DFT results

GaBiTe<sub>2</sub> (R-3m)
functional: TASK
remark: doubtful
hole mass (harmonic mean over directions): 0.030 m_e

Bi<sub>2</sub>STeI<sub>2</sub> (Pm), isolated sheet, 2 layers
functional: r²SCAN+D3(BJ)
hole mass (harmonic mean over directions): 0.812 m_e

ordered In<sub>0.5</sub>Ga<sub>0.5</sub>S<sub>0.5</sub>Te<sub>0.5</sub> (R3m), isolated sheet, 1 layer
functional: optB88-vdW
hole mass (harmonic mean over directions): 0.201 m_e

BaCuPS<sub>4</sub> (I-4)
functional: AM05
remark: doubtful
hole mass (harmonic mean over directions): 2.612 m_e

SrV2O6 (C2/m)
functional: r2SCAN
hole mass (harmonic mean over directions): 1.597 m_e
shear modulus (Hill average): 47.54 GPa
Young's modulus (Hill average): 118.8 GPa
transverse speed of sound in a polycrystal: 3.428 km/s
elastic Debye temperature: 481.6 K

BaAl<sub>3</sub>GaO<sub>7</sub> (P6<sub>3</sub>)
functional: r2SCAN
remark: doubtful: two programs disagree under PBEsol
hole mass (harmonic mean over directions): 3.408 m_e

Sn<sub>3</sub>O<sub>4</sub> (P2<sub>1</sub>/c)
functional: r²SCAN+rVV10
hole mass (harmonic mean over directions): 2.464 m_e

GaS<sub>2</sub> (P-1)
functional: vdW-DF-cx
remark: doubtful
hole mass (harmonic mean over directions): 2.676 m_e

Sr2CN2F2 (P-3m1)
functional: r²SCAN+D4
remark: doubtful
hole mass (harmonic mean over directions): 6.347 m_e

Cd<sub>5</sub>HgS<sub>3</sub>Se<sub>3</sub> (Cm)
functional: optPBE-vdW
hole mass (harmonic mean over directions): 0.180 m_e

ordered Mg<sub>0.25</sub>Cd<sub>0.625</sub>Hg<sub>0.125</sub>S (Fmm2)
functional: r2SCAN
hole mass (harmonic mean over directions): 0.440 m_e
energy of mixing from MgCd3S4 and MgHg3S4 in the P-4m2 structure: 0.651 meV/atom

ordered Mg<sub>0.25</sub>Cd<sub>0.75</sub>Se<sub>0.25</sub>Te<sub>0.75</sub> (P3m1)
functional: r²SCAN+D4
hole mass (harmonic mean over directions): 0.317 m_e

InMnGaF<sub>6</sub> (P312)
functional: PBEsol
hole mass (harmonic mean over directions): 3.608 m_e
shear modulus (Hill average): 11.51 GPa
Young's modulus (Hill average): 31.29 GPa
elastic constant C11: 75.23 GPa
elastic constant C12: 49.09 GPa
elastic constant C13: 24.00 GPa

Rb2CaZn2S4 (C2/m)
functional: r2SCAN
remark: doubtful
hole mass (harmonic mean over directions): 1.036 m_e

Cs<sub>2</sub>CdGeS<sub>4</sub> (I-4)
functional: HSE06
hole mass (harmonic mean over directions): 1.624 m_e

YMoN<sub>3</sub> (P2<sub>1</sub>/m)
functional: TASK
hole mass (harmonic mean over directions): 0.754 m_e

GaInSe<sub>3</sub> (Cmc2<sub>1</sub>)
functional: r²SCAN+D3(BJ)
hole mass (harmonic mean over directions): 0.630 m_e

ordered Cs<sub>1.5</sub>Rb<sub>0.5</sub>Cd<sub>2</sub>OSe<sub>2</sub> (P1)
functional: PBEsol
hole mass (harmonic mean over directions): 0.594 m_e
energy of mixing from Cs2Cd2OSe2 and Rb2Cd2OSe2 in the C2/m structure: 1.572 meV/atom

ScBiO<sub>4</sub> (P2/c)
functional: HISS
remark: doubtful
hole mass (harmonic mean over directions): 1.492 m_e

K<sub>2</sub>Ge<sub>2</sub>F<sub>4</sub>ICl (Pm)
functional: PBEsol
remark: doubtful
hole mass (harmonic mean over directions): 0.470 m_e

In<sub>3</sub>VO<sub>4</sub> (Imm2)
functional: PBEsol
hole mass (harmonic mean over directions): 0.374 m_e

ordered Mg<sub>0.2</sub>Cd<sub>0.8</sub>S<sub>0.6</sub>Se<sub>0.4</sub> (R3m)
functional: PBEsol
hole mass (harmonic mean over directions): 0.292 m_e
shear modulus (Hill average): 16.66 GPa
Young's modulus (Hill average): 45.47 GPa
elastic constant C11: 83.66 GPa
elastic constant C12: 44.76 GPa

ordered MgSn<sub>0.5</sub>Ge<sub>0.5</sub>N<sub>2</sub> (Pc)
functional: PBEsol
hole mass (harmonic mean over directions): 0.501 m_e
energy of mixing from MgGeN2 and MgSnN2 in the Pna21 structure: 5.275 meV/atom

ordered AgGe<sub>0.5</sub>Si<sub>0.5</sub>S<sub>2</sub> (Pmn2<sub>1</sub>)
functional: TASK
remark: doubtful
hole mass (harmonic mean over directions): 0.786 m_e